Simulation summary

We ran r2SCAN+rVV10 on AsCNbZr (P3̄m1) (P3̄m1 configuration, 15% heteroatomic pairs) (remark: doubtful: it includes the strain energy of another functional's geometry) and found that its energy per atom referenced to the P3̄m1-ordered phase with 10% unlike pairs is 25.31 meV atom⁻¹.
We ran DFT-r2SCAN on BrHILu (P3̄m1) (P3̄m1 configuration, 25% heteroatomic pairs) (remark: doubtful: it includes the strain energy of another functional's geometry) and found that its energy per atom referenced to the P3̄m1-ordered phase with 10% unlike pairs is 0.072 meV atom⁻¹.